Within r2SCAN with semicore states, an O atom (bonded to 2 In and 1 Ga at 1.85 to 2.06 Å) in InGaZnO4 (amorphous, low density, 5.24 g/cm³) (undefected host, quenched structure no. 2) (remark: such values missed their lab check; a learned potential made the glass) is found to have a quadrupole coupling C_Q of ¹⁷O of 5.13 MHz.